First-principles data

formula	system	functional	remark	result
monoclinic HfO$_2$(-111) hydroxylated to 2.3 OH/nm² at terminal sites and 2.3 OH/nm² at bridging sites	reaction [C6H6N]* + HfCl4 → Cl* + [C6H6N]HfCl3 at a full inhibitor layer of aniline (bound by aniline + OH* → C6H6N* + H2O; 4.6 per nm²), supercell area 1.31 nm², p$_{gas}$ = 10 Pa	transition-state theory on rev-vdW-DF2//r²SCAN+rVV10	not checked against measurements; a higher saddle may lie on the way; an unconfirmed saddle; with estimated vibrations	Arrhenius activation energy at 250 °C, relative to the adsorbed state 2.99 eV; log10 of the rate constant from the adsorbed state in s⁻¹ at 250 °C -17.6; log10 k$_r$ (reverse reaction, k$_r$ in s⁻¹) at 250 °C -16.1; base-10 logarithm of the reactive sticking coefficient, 250 °C -32.3
methylated amorphous SiO$_2$ with 2.8 × 10¹⁴ Si-CH$_3$/cm² and 1.4 × 10¹⁴ OH/cm² (SiOCH model)	dicarbonyl(cyclopentadienyl)cobalt adsorbed on a full inhibitor layer of acetic acid (bound by AcOH + OH* → C2H3O2* + H2O; 0.7 per nm²), supercell area 1.45 nm², p$_{gas}$ = 10 Pa	transition-state theory on ωB97M-V//r²SCAN+rVV10	not checked against measurements; one patch of a glass that a learned potential made; the slab may have a lower form; with estimated vibrations	log10 of the fractional coverage of physisorbed or chemisorbed intact molecules in equilibrium with the gas at 250 °C, not counting reactions -6.1
bare W(110) surface	reaction ZrCp(NMe2)3 → C11H22N3Zr* + H* (by C-H scission; ZrCp(NMe2)3 = (cyclopentadienyl)tris(dimethylamido)zirconium) at a full inhibitor layer of (dimethylamino)trimethylsilane (bound by SiMe3(NMe2) → SiC5H14N* + ½ H2; 2.0 per nm²), in-plane cell area 1.48 nm²	optB88-vdW//r²SCAN+rVV10	not checked against measurements	transition-state energy relative to the separated reactants 0.71 eV; activation energy E$_a$ referenced to the adsorbed state 1.70 eV; E$_{TS}$(inhibited) − E$_{TS}$(uninhibited), each at its best site 3.52 eV
clean (100) surface of TiN	reaction Mo(cht)(CO)3 → C10H7MoO3* + H* (by C-H scission, on the surface's metal atoms; Mo(cht)(CO)3 = tricarbonyl(cycloheptatriene)molybdenum) at a full inhibitor layer of 3-hexyne (bound by hexyne → C6H9* + ½ H2; 2.8 per nm²), in-plane cell area 1.78 nm²	r²SCAN+rVV10	not checked against measurements	transition-state energy relative to the separated reactants 1.90 eV; activation energy E$_a$ referenced to the adsorbed state 2.57 eV; E$_{TS}$(inhibited) − E$_{TS}$(uninhibited), each at its best site 2.61 eV